Computed values

- Sc2BAlN4 (space group P4/mmm): PET-OMAD-S (machine-learned potential) shear modulus (Hill average) 150.5 GPa, Young's modulus (Hill average) 358.4 GPa, elastic constant C11 415.1 GPa, elastic constant C12 16.94 GPa, elastic constant C13 127.9 GPa, elastic constant C33 370.0 GPa
- In3Ga5N8 (space group Pm): GFN1-xTB (tight binding) shear modulus (Hill average) 41.00 GPa, Young's modulus (Hill average) 106.9 GPa, Poisson's ratio (Hill average) 0.304, Vickers hardness (empirical estimate) 6.190 GPa, longitudinal speed of sound in a polycrystal 4.997 km/s, transverse speed of sound in a polycrystal 2.654 km/s
- InGa2Sb3 (space group P63mc): PET-OMat-S+D3(BJ) (machine-learned potential) shear modulus (Hill average) 23.41 GPa, Young's modulus (Hill average) 59.92 GPa, elastic constant C11 78.13 GPa, elastic constant C12 33.99 GPa, elastic constant C13 22.03 GPa, elastic constant C33 96.16 GPa
- Ga3AlAs3Sb (space group P3m1): GFN1-xTB (tight binding) shear modulus (Hill average) 23.35 GPa, Young's modulus (Hill average) 61.91 GPa, elastic constant C11 90.85 GPa, elastic constant C12 49.29 GPa, elastic constant C13 32.43 GPa, elastic constant C33 122.6 GPa
- CaCd2PSb (space group P3m1): PET-MAD-S 1.6 (machine-learned potential) shear modulus (Hill average) 26.86 GPa, Young's modulus (Hill average) 68.44 GPa, elastic constant C11 92.99 GPa, elastic constant C12 35.75 GPa, elastic constant C13 29.16 GPa, elastic constant C33 82.03 GPa
- ZrWC2 (space group P4/mmm): PET-OMat-S (machine-learned potential) shear modulus (Hill average) 169.9 GPa, Young's modulus (Hill average) 422.1 GPa, elastic constant C11 466.1 GPa, elastic constant C12 222.0 GPa, elastic constant C13 111.9 GPa, elastic constant C33 638.1 GPa
- WTi3N4 (space group P-3m1): PET-MAD-S 1.6 (machine-learned potential) shear modulus (Hill average) 181.8 GPa, Young's modulus (Hill average) 449.8 GPa, elastic constant C11 471.6 GPa, elastic constant C12 117.5 GPa, elastic constant C13 215.4 GPa, elastic constant C33 571.3 GPa
- SrHfO2F2 (space group R3m): SevenNet-l3i5 (machine-learned potential) shear modulus (Hill average) 48.78 GPa, Young's modulus (Hill average) 128.9 GPa, elastic constant C11 182.1 GPa, elastic constant C12 113.0 GPa, elastic constant C13 81.61 GPa, elastic constant C33 171.3 GPa